Computed values

defect complex of an oxygen vacancy and an added hydrogen atom near the a-Al2O3/a-InGaZnO4 heterointerface (0.4 Å deep in a-Al2O3, measured from interface 2) was studied in r2SCAN (remark: one site in one model; the defect moves or rebonds away from this site; an unsure charge correction; a lower structure may be missing; the passivant doesn't stay bonded at the defect; its depth differs with its charge; not checked against measurements), where its binding energy of H relative to interstitial H at 5.2 Å into the amorphous Al2O3, positive for bound, EF at the a-InGaZnO4 VBM equals 0.18 eV, its binding energy relative to interstitial H 5.2 Å into amorphous Al2O3, bound positive, midgap Fermi level of amorphous InGaZnO4 equals 0.18 eV and its H binding energy relative to interstitial H 5.2 Å into a-Al2O3, positive if bound, EF at the CBM of a-InGaZnO4 equals 0.18 eV.